Calculated properties

Compound; Case; Theory; Remark; Result
cyclo[C(C(C)(CH3))CHCC(C)CHCH]* → cyclo[C(C(C)(CH2))CHCC(C)CHCH]* + H* on Ru(10-11); -; harmonic transition-state theory on r²SCAN+rVV10//rev-vdW-DF2; the same calculation in rev-vdW-DF2 missed its lab check on barriers; "log10 of the forward rate coefficient in s⁻¹ at 200 °C 5.7; log10 of the forward rate coefficient in s⁻¹ at 300 °C 7.0; log10 of the forward rate coefficient in s⁻¹ at 400 °C 7.9; log10 of the reverse reaction rate per site in s⁻¹ at unit coverages and 300 °C 5.4"
BH3(ads) → BH2(ads) + H(ads) on Mo(110) at an O precoverage of 8.0 nm⁻²; slab area 1.12 × 10⁻¹⁴ cm² per cell; harmonic transition-state theory on RPBE//rev-vdW-DF2; the layer rearranges into a higher form than its reference, and a lower one may exist; "log10 of the forward rate coefficient in s⁻¹ at 200 °C 11.5; log10 of the forward rate coefficient in s⁻¹ at 300 °C 11.9; log10 of the forward rate coefficient in s⁻¹ at 400 °C 12.1"